Simulation summary

crystal & symmetry & case & method & spin density integrated over the atom's Voronoi cell [electrons] \\
\hline
monoclinic hafnium(IV) oxide & P21/c, #14 & Ag_i, charge +2, spin 1/2, about Ci symmetry, nucleus: Hf with 7 O at 2.04 to 2.22 Å, 2.99 Å from the atom with the most spin, mean of 2 alike & r2SCAN on HSE06 geometries & -0.005 \\